Simulation summary

Task: estimate the DD-r2SCAN + one-dimensional multiphonon theory with HSE06 coupling result for Ca on Hf's site next to interstitial F in monoclinic HfO2 (space group P21/c) (net spin 1 μB at charge -2 and 0 μB at charge -3, in a metastable form at charge -3) (remark: one charge is never the lowest (negative U); the host also self-traps holes; from an extrapolated curve; other routes probably dominate; depends on where the coupling is taken; such values missed their lab check badly, and real capture can be far faster).
Answer: direct MPE hole capture cross section at 300 K (initial charge -3) 5.6e-17 cm²

Task: estimate the r2SCAN + one-dimensional multiphonon theory with HSE06 coupling result for an Al-on-Zn substitution adjacent to a Zn vacancy in InGaZnO4 (space group P2/m, #10) (cation-ordered cell, M = 1 μB at charge +2, M = 0 μB at charge +1) (remark: one charge is never the lowest (negative U); from an extrapolated curve; such values missed their lab check badly, and real capture can be far faster).
Answer: direct MPE hole capture cross section at 300 K (initial charge +1) 1.8e-22 cm²

Task: estimate the DD-r2SCAN + one-dimensional multiphonon theory with HSE06 coupling result for an Al-on-Ga substitution adjacent to a N vacancy in GaN (net spin moment: 0 μB for charge +3, 1 μB for charge +2) (remark: one charge is never the lowest (negative U); the pair isn't bound at some charges; other routes probably dominate; the repulsion is overstated; depends on where the coupling is taken; such values missed their lab check badly, and real capture can be far faster).
Answer: direct MPE hole capture cross section at 300 K (initial charge +2) 2.2e-21 cm²

Q: What does r2SCAN + one-dimensional multiphonon theory with HSE06 coupling give for a substitutional As atom adjacent to interstitial N in Si (net spin moment: 1 μB for charge +1, 0 μB for charge 0) (remark: one charge is never the lowest (negative U); one charge would lose its carrier to a band; such values missed their lab check badly, and real capture can be far faster)?
A: The direct MPE hole capture cross section at 300 K (initial charge 0) is 2.9e-17 cm².

Task: estimate the r2SCAN + one-dimensional multiphonon theory with HSE06 coupling result for a Zn-on-Si substitution in 3C-SiC (net spin moment: 3 μB for charge +1, 2 μB for charge 0) (remark: the carrier changes its orbital on the way; such values missed their lab check badly, and real capture can be far faster).
Answer: direct MPE hole capture cross section at 300 K (initial charge 0) 7.3e-15 cm²

Q: What does HSE06 + one-dimensional multiphonon theory give for interstitial Ta in α-Al2O3 (space group R-3c, #167) (net spin moment: 2 μB for charge -1, 1 μB for charge -2, metastable defect configuration for charge -1) (remark: one charge is never the lowest (negative U); such values missed their lab check badly, and real capture can be far faster)?
A: The electron-capture cross section of the -1 charge state at 300 K, direct multiphonon process is 1.4e-19 cm², the electron-capture cross section of the -1 charge state at 150 K, direct multiphonon process is 2.2e-20 cm², the electron-capture cross section of the -1 charge state at 450 K, direct multiphonon process is 4.3e-19 cm², the direct multiphonon rate coefficient for electron capture at T = 300 K into the defect with initial charge q = -1 is 2.6e-12 cm³/s and the activation energy of the electron capture cross-section near 300 K, charge state -1 is 0.07 eV.

Task: estimate the HISS + one-dimensional multiphonon theory with HSE06 coupling result for a Ta-on-Hf substitution adjacent to interstitial H in HfZrO4 (space group Pc, #7) (net spin moment: 1 μB for charge -1, 0 μB for charge -2, metastable defect configuration for charge -1) (remark: a lower electronic state was found; such values missed their lab check badly, and real capture can be far faster).
Answer: electron-capture cross section of the -1 charge state at 300 K, direct multiphonon process 1.4e-16 cm²